At the HSE06 level, N substituting for As (site 3 of 4) in Ga6Al2As7Sb in Pmm2 (1 in 14) (remark: doubtful: it includes the strain energy of another functional's geometry) shows an energy of substitution of 1.16 eV. At the r2SCAN+D3(BJ)+SOC level, a neutral C antisite on the Ga site (next to 6 Ga and 6 Mo) in VMo3Ga2C2 in No. 156 (32-atom host supercell, chemical potentials taken from the elemental phases) shows a defect formation enthalpy ΔH_f of 3.50 eV. According to HSE12, Mg3Sc3Pd2Au(10-10) in No. 189 (film thickness 12.4 Å) has an electronic density of states near the Fermi level (within about 0.2 eV) of 0.598 states/eV per atom. According to PET-OMat-S (machine-learned potential), a neutral Pt-on-Ir antisite in YIrPtSi2 in P4/nmm (40-atom cell, from the pure elements) has a defect formation enthalpy ΔH_f of 0.12 eV. According to HISS+SOC, a sheet of HfPt4S4Se6 in Cm (2 layers) (remark: doubtful) has an ionization energy of 6.03 eV. At the r2SCAN level, a Ni-on-Rh substitution in PuRh3 in No. 221 (1 out of 24) (remark: doubtful: the cells may be in different spin or electronic states, so their differences needn't come from the stated change) shows an energy of substitution of -17.91 eV. According to HSE12, a Ta-on-Ti substitution in Mg2TiGa in No. 123 (1 out of 8) has an electronic density of states near the Fermi level (within about 0.4 eV) of 0.364 states/eV per atom. According to r2SCAN, a B-on-Ge substitution in Ba2MgGe2O7 in No. 113 (1 out of 4) has a net spin magnetic moment per cell of 1 μB and a maximum atom-resolved spin moment of 0.528 μB. According to r2SCAN, Sc2IrAg in No. 225 has a volume of 18.0 Å^3/atom. According to HISS, Ba2SrTaO6(010) in No. 12 (film thickness 9.1 Å) has a WF of 6.43 eV. At the PBEsol level, the (100) surface of Ca2Ir2Ga in Immm (4.0 Å film) shows a surface energy per unit area of 1.25 J/m2. At the HSE06 level, an In-on-Ge substitution (site 3 of 3) in Ca2NbPt3Ge4 in No. 21 (1 out of 12) shows an energy of substitution of 1.39 eV. According to r2SCAN+rVV10, a neutral Ga vacancy defect (site 2 of 4) in Sc2TiGa9 in No. 123 (24-atom host supercell, chemical potentials taken from the elemental phases) has a defect formation enthalpy ΔH_f of 0.66 eV. According to r2SCAN, Cu3SbTe4(100) in No. 121 (film thickness 15.1 Å) has an electronic density of states near the Fermi level (within about 0.2 eV) of 0.493 states/eV per atom. At the r2SCAN level, Gd2CuO4(100) in No. 139 (film thickness 3.9 Å) shows an electron affinity of 4.86 eV. According to PBEsol, BiF2Cl in No. 63 has a ΔE_f of -1.95 eV per atom. At the WC level, an As-on-O substitution (site 1 of 5) in triclinic CaGe2O5 (1 out of 20) shows a net spin magnetic moment per cell of 1 μB and a maximum atom-resolved spin moment of 0.497 μB. At the PBEsol level, a neutral P vacancy defect (site 1 of 2) in ordered GaP0.25As0.75 in No. 6 (32-atom host supercell, chemical potentials taken from the elemental phases) shows a defect formation enthalpy ΔH_f of 3.02 eV. At the PET-OMat-S (machine-learned potential) level, a neutral Zr vacancy defect in ZrIrPt2 in No. 123 (32-atom host supercell, chemical potentials taken from the elemental phases) shows a defect formation enthalpy ΔH_f of 5.13 eV. At the GAM level, a neutral S vacancy defect (site 1 of 3) in BeLa3CrS7 in No. 173 (24-atom host supercell, chemical potentials taken from the elemental phases) (remark: not the ground state) shows a defect formation enthalpy ΔH_f of 2.02 eV. At the r2SCAN level, an In-on-Sn substitution in Mg4Au2Sn in No. 166 (1 out of 4) shows a unit cell dimension a of 4.641 Å, a c of 23.34 Å, an average of the 14 shortest interatomic distances from the doping site of 3.141 Å and a relative change in mean atomic volume of -0.590 %. According to SevenNet-0 (machine-learned potential), a Ni-on-Ru substitution in RuCoCuAl in No. 216 (1 out of 8) has an energy of substitution of -0.99 eV. At the MACE-MPA-0 (machine-learned potential) level, GaAl2As3 in No. 36 shows a G_Hill of 33.64 GPa, a Hill Young's modulus E_H of 88.28 GPa, a Poisson's ratio (Hill) of 0.312, a Vickers hardness (empirical model) of 5.079 GPa, a longitudinal acoustic velocity (polycrystalline average) of 5.490 km/s and a polycrystalline shear wave velocity of 2.868 km/s. At the PET-OMat-S (machine-learned potential) level, a Ge-on-Sn substitution (site 2 of 2) in Ti2Sn3Se10 in No. 2 (1 out of 6) (remark: doubtful: it includes the strain energy of another functional's geometry) shows an energy of substitution of 0.56 eV. At the PBEsol level, Se substituting for Sb (next to 3 Al, 1 In and 2 Sb) in In2AlSb3 in P1 (1 in 18) shows a unit cell dimension a of 4.287 Å, a lattice constant b of 4.259 Å, a c of 8.561 Å, an average of the 6 shortest interatomic distances from the doping site of 2.990 Å and a relative change in mean atomic volume of -0.049 %. According to HSE06, the (110) surface of Co2Ni3Al2 in C2/m (9.8 Å film) (remark: doubtful: the run may have ended in a false, metastable or unconverged electronic or spin state) has a WF of 4.03 eV. According to HSE06, the (001) surface of Au4Al in P213 (3.5 Å film) (remark: doubtful) has an electronic density of states near the Fermi level (within about 0.2 eV) of 0.241 states/eV per atom. According to r2SCAN+rVV10, a neutral Mo antisite on the Te site (site 1 of 2) in ZrMo3S6Te2 in No. 156 (36-atom supercell) has an average outward relaxation of the first-neighbor shell around the defect of -0.177 Å and a maximum displacement of a host atom from its unrelaxed position of 0.182 Å. At the HSE06 level, BaScTe3 in No. 12 shows a calculated E_gap of 1.50 eV. According to HSE06+BSE, YbOCl in C2/m has a lowest direct exciton binding energy of 0.944 eV and a refractive index at λ = 589 nm from the Bethe–Salpeter equation of 2.015. At the rev-vdW-DF2 level, SnGeBi4Te8 in No. 8 shows a ΔE_f of -0.21 eV per atom. According to PBEsol, a Bi-on-Ge substitution (site 1 of 3) in Ge5Si7 in No. 3 (1 out of 10) has an energy of substitution of 1.34 eV.